Simulation summary

## ordered In0.2Al0.8Sb [Cm]
PBEsol results
remark: doubtful
one-third of the trace of the high-frequency dielectric tensor: 12.80
directionally averaged long-wavelength refractive index: 3.577

## Cs2ThBr5I [I4mm]
r2SCAN results
one-third of the trace of the high-frequency dielectric tensor: 3.019
directionally averaged long-wavelength refractive index: 1.737
birefringence n∥ − n⊥ relative to the optic axis: 0.022

## SrGa2Se2Te2 [Cccm], on the lattice of BaGa2Se2Te2
PBEsol results
remark: doubtful
one-third of the trace of the high-frequency dielectric tensor: 7.739
directionally averaged long-wavelength refractive index: 2.782

## MgZnHfO4 [Cm]
r2SCAN results
one-third of the trace of the high-frequency dielectric tensor: 3.521
directionally averaged long-wavelength refractive index: 1.876

## Mg2Si2PSbAs2 [C2], (001) plane strained biaxially by +3%, remaining dimensions unchanged
PBEsol results
remark: doubtful
one-third of the trace of the high-frequency dielectric tensor: 11.35
directionally averaged long-wavelength refractive index: 3.370

## RaPbSeO6 [P312]
LDA results
one-third of the trace of the high-frequency dielectric tensor: 4.094
directionally averaged long-wavelength refractive index: 2.023

## RbPbBr3 [Pnma]
PBEsol results
one-third of the trace of the high-frequency dielectric tensor: 4.140
directionally averaged long-wavelength refractive index: 2.035

## scandium tantalate [C2/c]
r2SCAN+D3(BJ)-ATM results
one-third of the trace of the high-frequency dielectric tensor: 4.878
directionally averaged long-wavelength refractive index: 2.209